Simulation summary

- Pd2VO6 [P42/mnm]: r2SCAN shifted to the HSE06 gap refractive index for 589 nm light polarised normal to the c axis 3.68, n_c(589 nm) 4.11
- ScPd2In2 [R-3m]: r²SCAN average Sc Bader charge 1.57 e, average Pd Bader charge -0.89 e, average In Bader charge 0.10 e
- L21 Fe2TiSn: r²SCAN elastic shear modulus 74.5 GPa, modulus of elasticity 188 GPa, Poisson coefficient 0.26, mass per unit volume 8.01 g/cm³, bulk modulus B 132 GPa, universal elastic anisotropy index 0.37
- Sc8C4O [R-3m]: r²SCAN D(E_F) 0.30 per eV per atom
- Li2NpPuBr8 [P-1]: r2SCAN+rVV10 modulus of the Np atomic spin moment with SO coupling 3.59 μ_B, modulus of the Pu atomic spin moment with SO coupling 4.63 μ_B, total spin magnetization with SOC 8.74 μB per formula unit
- La2AuZn4Si3 [P-4m2]: r²SCAN average volume per atom 19.0 Å³/atom
- NpS2 [Fm-3m]: r²SCAN electron density-of-states effective mass 23 m0, 300 K effective density of conduction-band states N_C 2.8e+21 cm⁻³, splitting between the lowest CB and the next like-spin CB 0.07 eV, exchange splitting between the conduction band minima of the two spin channels 0.85 eV, m_h* 2.8 m0, valence-band density-of-states effective mass 9.1 m0
- Sr2AgMoO6 [P2_1/c]: r²SCAN average Ag Bader charge 1.01 e, average Sr Bader charge 1.64 e, average Mo Bader charge 2.82 e, average O Bader charge -1.19 e
- YBiHgO4 [C2/m]: r²SCAN theoretical direct band gap 2.40 eV, theoretical band gap including spin-orbit coupling 2.18 eV
- Rb2Cu3ZnF12 [R-3m]: r²SCAN magnetisation μ_0M 0.070 T, Fermi-level spin polarization 52 %
- TiSeS [P2/m]: r2SCAN+rVV10 d_NN(Ti–S) 2.42 Å, d_NN(Ti–Se) 2.54 Å
- Au6GaBi [P4/mmm]: r²SCAN D(E_F) 0.33 per eV per atom